Simulation summary

W [Pm3̄n], vacancy-mediated migration of Mn, W-site substitutional–vacancy pair, vacancy also on the W site; r2SCAN meta-GGA; Bader charge of Mn (in the lowest state) 0.09 e; magnetic moment of Mn (in the lowest state) 2.61 μB; relaxation volume (in the lowest state) -10.4 Å³; shortest Mn-W distance (in the lowest state) 2.77 Å
Ru₂Al₃ [I4/mmm], vacancy-mediated migration of Mn, Al-site substitutional–vacancy pair, vacancy also on the Al site; r2SCAN meta-GGA; Bader charge of Mn (at the transition state) 0.35 e; magnetic moment of Mn (at the transition state) 3.38 μB; relaxation volume (at the transition state) -6.0 Å³; shortest Mn-Ru distance (at the transition state) 2.52 Å; shortest Mn-Al distance (at the transition state) 2.56 Å
NbC [Fm-3m], Mn migration by the vacancy mechanism, on C's site, paired with a vacancy of C; r2SCAN meta-GGA; Bader charge of Mn (at the transition state) -0.68 e; magnetic moment of Mn (at the transition state) 0 μB; relaxation volume (at the transition state) 12.3 Å³; shortest Mn-C distance (at the transition state) 1.95 Å; shortest Mn-Nb distance (at the transition state) 2.30 Å
ZrSi₂ [Cmcm], vacancy-mediated migration of Mn, Zr-site substitution with a V_Zr partner, c < a < b setting; r2SCAN meta-GGA; Bader charge of Mn (at the transition state) 0.37 e; magnetic moment of Mn (at the transition state) 2.95 μB; relaxation volume (at the transition state) 0.0 Å³; shortest Mn-Si distance (at the transition state) 2.29 Å
ZrC [Fm-3m], Mn migration by the interstitial mechanism; r2SCAN meta-GGA; Bader charge of Mn (at the transition state) 0.41 e; magnetic moment of Mn (at the transition state) 2.25 μB; relaxation volume (at the transition state) 18.7 Å³; shortest Mn-C distance (at the transition state) 1.86 Å; shortest Mn-Zr distance (at the transition state) 2.18 Å